Computed values

Task: estimate the PBEsol result for substitutional Ti on the Y site in delafossite YCuO2 in R-3m (1-in-7 replacement).
Answer: substitution energy 2.39 eV

Q: What does PBEsol give for HfPt2Cu (100) in I4/mmm (film thickness 7.9 Å)?
A: The calculated band gap is 0.00 eV.

Task: estimate the HSE06 result for Hf2Ta2C3 (001) in C2/m (film thickness 10.6 Å).
Answer: calculated band gap 0.00 eV

Task: estimate the r²SCAN result for a neutral H interstitial defect in RbAgSiF6 in P312 (27-atom cell, μ_i = μ_i(pure element)).
Answer: formation energy 0.85 eV

Task: estimate the PBEsol result for ordered Ba1.5Sr0.5NiBiO6 in P-4m2.
Answer: volume 13.3 Å³/atom

Task: estimate the MACE-MPA-0 (machine-learned potential) result for substitutional P on the Se site (5-fold site) in CaY2Se4 in P2/m (1-in-16 replacement).
Answer: substitution energy 1.70 eV

Task: estimate the r²SCAN result for substitutional Cu on the Ag site in NbAgIn2 in P4/mmm (1-in-8 replacement).
Answer: substitution energy 0.04 eV

Q: What does r²SCAN give for the (110) surface of Hf2Au3Cu in P4mm (9.8 Å film)?
A: The mean distance to the nearest neighbour is 2.773 Å, the distance between the film's outermost nuclei is 7.563 Å and the shortest distance between two atoms is 2.684 Å.